Simulation summary

| formula | space group | system | method | remark | surface energy [J m⁻²] |
|---|---|---|---|---|---|
| Sc5ZrAu4(1 0 1) slab | P4/mmm | 9.8 Å thick film | r2SCAN meta-GGA | - | 1.6 |
| UTcC2(0 0 1) slab | Pnma | 5.5 Å thick film | rVV10+SOC | doubtful: it includes the strain energy of another functional's geometry | 2.9 |